DFT results

RPBE run on substitutional Co on Ru sites at the RuAl(110)/TiN(111) interface (Ti-terminated TiN), 1 solute per 1.64 nm², 13:21 surface unit cell match, twist angle 11.3°, TiN strain 1.7% and -1.2% (remark: not checked against measurements; an idealized interface, with no sites tried inside the TiN) finished: min E_seg vs. substitutional solute in bulk RuAl (E_seg < 0: segregation favored) = -0.07 eV
r2SCAN run on P substituting for Al at the Σ5 (210)[001] symmetric tilt grain boundary in CsCl-type RuAl, substituting for Al 3.5 Å from the boundary plane, one solute atom per 1.19 nm² (remark: not checked against measurements) finished: E_seg relative to a substitutional site in bulk RuAl (negative if bound) = 0.24 eV
r2SCAN run on Si-for-Ru substitution at the CSL interface of RuAl(110) and WC-type TaN(0001) (Ta-terminated), 1 solute per 1.51 nm², 6:10 surface unit cell match, twist angle 24.7°, TaN strain 1.6% and -0.5% (remark: not checked against measurements; an idealized interface, with no sites tried inside the TaN; a lower, rearranged form isn't counted) finished: min E_seg vs. substitutional solute in bulk RuAl (E_seg < 0: segregation favored) = -0.05 eV